Computed values

With HSE06, we obtain for a (101)-oriented film of Mg₃AuAg₂ (thickness ≈ 9 Å, indexed as {310} in the underlying cubic cell, Cd substituted for the outermost Ag) a work function of 3.63 eV.
Calculations on a tetragonal SrGa₆(101) slab [No. 125] (7.2 Å thick film) with HISS (remark: doubtful: the cells may differ in a second way, such as a distortion that only some of them made, so their differences needn't come from the stated change) yield a work function of 3.86 eV.
Calculations on Ga-site Cd (next to 1 Ga, 1 S and 2 Te) in a sheet of Ga₂TeS (substitution level 1/16) with r²SCAN yield a work function of 5.60 eV.
With r²SCAN+D3(BJ), we obtain for a tetragonal Ti₄N₃(100) slab [No. 139] (6.3 Å thick film) a work function of 2.88 eV.
With PBEsol, we obtain for a tetragonal PbTe₃(100) slab [No. 129] (11.2 Å thick film) a work function of 4.32 eV.
With HSE06, we obtain for an orthorhombic MgV₅Ru₆(001) slab [No. 71] (18.9 Å thick film) a work function of 4.94 eV.
With HSE06, we obtain for a rhombohedral W₇Co₆(10-11) slab [No. 166] (8.1 Å thick film) a work function of 4.73 eV.
Calculations on an orthorhombic VNbO₄(100) slab [No. 35] (13.1 Å thick film) with HSE06 yield a work function of 5.05 eV.
Calculations on the (10-11) surface of Sc2Se [P63/mmc] (8.9 Å film) with r²SCAN+SOC yield a work function of 3.35 eV.
Calculations on a tetragonal Ti₂Rh(001) slab [No. 139] (14.5 Å thick film) with HSEsol yield a work function of 4.44 eV.
With vdW-DF-cx, we obtain for an ultrathin sheet of rhombohedral BaPbI [No. 166] (1-layer) (remark: doubtful) a work function of 4.65 eV.
Calculations on a tetragonal ScMn₄P₂(100) slab [No. 136] (13.5 Å thick film) with LDA (remark: doubtful) yield a work function of 5.03 eV.